[r²SCAN+rVV10 shifted to the HSE06 gap] YZnInTe3 (space group P21/m): calculated absorption threshold measured from the band-gap energy = 0.35 eV, lowest photon energy with direct absorption coefficient α_dir ≥ 10 μm⁻¹ = 2.57 eV, direct contribution to the absorption coefficient at 589 nm = 4.0 per μm, photovoltaic efficiency limit of a 0.5 μm film from direct optical transitions = 22.8 %
[r²SCAN+rVV10 shifted to the HSE06 gap] triclinic CsKNbSeS2 (space group No. 2): calculated absorption threshold measured from the band-gap energy = 0.23 eV, lowest photon energy with direct absorption coefficient α_dir ≥ 10 μm⁻¹ = 3.53 eV, direct contribution to the absorption coefficient at 589 nm = 2.2 per μm, photovoltaic efficiency limit of a 0.5 μm film from direct optical transitions = 16.0 %
[r²SCAN+rVV10 shifted to the HSE06 gap] C12H8B2I2 (space group C2/m): calculated absorption threshold measured from the band-gap energy = 0.12 eV, lowest photon energy with direct absorption coefficient α_dir ≥ 10 μm⁻¹ = 2.67 eV, direct contribution to the absorption coefficient at 589 nm = 0.00 per μm, photovoltaic efficiency limit of a 0.5 μm film from direct optical transitions = 12.1 %
[r²SCAN shifted to the HSE06 gap] trigonal ThCu2P2 (space group No. 164): calculated absorption threshold measured from the band-gap energy = 0.62 eV, lowest photon energy with direct absorption coefficient α_dir ≥ 10 μm⁻¹ = 1.32 eV, direct contribution to the absorption coefficient at 589 nm = 50 per μm, photovoltaic efficiency limit of a 0.5 μm film from direct optical transitions = 5.9 %
[r²SCAN shifted to the HSE06 gap] Sr2TaN3 (space group Cmcm): calculated absorption threshold measured from the band-gap energy = 0.20 eV, lowest photon energy with direct absorption coefficient α_dir ≥ 10 μm⁻¹ = 2.76 eV, direct contribution to the absorption coefficient at 589 nm = 1.2 per μm, photovoltaic efficiency limit of a 0.5 μm film from direct optical transitions = 20.9 %
[r²SCAN shifted to the HSE06 gap + SOC] monoclinic Rb2Pb2Te2S (space group No. 12): calculated absorption threshold measured from the band-gap energy = 0.20 eV, lowest photon energy with direct absorption coefficient α_dir ≥ 10 μm⁻¹ = 1.68 eV, direct contribution to the absorption coefficient at 589 nm = 12 per μm, photovoltaic efficiency limit of a 0.5 μm film from direct optical transitions = 25.6 %
[r²SCAN+U shifted to the HSE06 gap] Li2FeO3 (space group C2/m): calculated absorption threshold measured from the band-gap energy = 0.13 eV, lowest photon energy with direct absorption coefficient α_dir ≥ 10 μm⁻¹ = 3.22 eV, direct contribution to the absorption coefficient at 589 nm = 0.00 per μm, photovoltaic efficiency limit of a 0.5 μm film from direct optical transitions = 13.4 %
[r²SCAN+rVV10 shifted to the HSE06 gap] CeBr8 (space group C2/c): calculated absorption threshold measured from the band-gap energy = 0.36 eV, lowest photon energy with direct absorption coefficient α_dir ≥ 10 μm⁻¹ = 2.70 eV, direct contribution to the absorption coefficient at 589 nm = 2.4 per μm, photovoltaic efficiency limit of a 0.5 μm film from direct optical transitions = 22.5 %